We ran HSE06 on BNbO4 (F-43m) (+2% equibiaxial strain in (001), other strain components zero) and found that its theoretical minimum vertical band gap is 6.049 eV.
When KIrTe2 (P63/mmc) is calculated with HSE06, the theoretical minimum vertical band gap is 1.552 eV and the hole conductivity effective mass (directional harmonic mean) is 0.628 m₀.
We ran LDA on Sr6SnS8 (Fm-3m) and found that its theoretical minimum vertical band gap is 1.011 eV.
We ran HSE06 on CaSiPAs (I212121) and found that its theoretical minimum vertical band gap is 2.160 eV.
When Ac2Lu2Te5S (Cm) (ε_biax = -0.8% in the (010) plane) is calculated with HSE06, the theoretical minimum vertical band gap is 1.321 eV, the total energy per atom referenced to zero strain is 1.333 meV/atom and the average in-plane stress (σ_xx + σ_yy)/2 (tensile > 0) is -0.818 GPa.
When Sn3ZnO4 (Amm2) (ε_biax = -1% in the (001) plane) is calculated with HSE06+D3, the theoretical minimum vertical band gap is 2.755 eV, the total energy per atom referenced to zero strain is 2.248 meV/atom and the average in-plane stress (σ_xx + σ_yy)/2 (tensile > 0) is -1.840 GPa.
When HgZn4SeTe4 (Cm) is calculated with HSE06, the theoretical minimum vertical band gap is 1.332 eV.
We ran mBJ on Si2N2O (Cmc21) (-4.5% biaxial strain in the (010) plane) and found that its theoretical minimum vertical band gap is 7.568 eV.